Computed values

orthorhombic ZnPb2SSe2 (space group Imm2, no. 44) by DFT-r2SCAN -> static dielectric constant κ 18.2
trigonal Cu2PbSrO2Te2 (space group P3m1, no. 156) by rVV10 -> formation energy from the elements -0.99 eV/atom
orthorhombic Mo-Pd compound MoPd (space group Pmma, no. 51) by vdW-DF3-opt1 -> density of states within about 0.2 eV of the Fermi energy 0.830 states/eV per atom, mean carrier speed at the Fermi energy 3.710 10⁵ m/s
orthorhombic cadmium mercury telluride CdHg3Te4 (space group Amm2, no. 38) by DFT-PBEsol -> mean interatomic distance between mercury and its 4 nearest neighbouring atoms 2.830 Å